{"formula": "HfCrP", "sg": "Pnma", "case": "neutral hafnium monovacancy, Hf-rich", "xc": "r2SCAN", "formation energy [eV]": 2.89}
{"formula": "zircon (ZrSiO₄)", "case": "neutral silicon monovacancy, Si-rich", "xc": "r2SCAN", "formation energy [eV]": 13.54}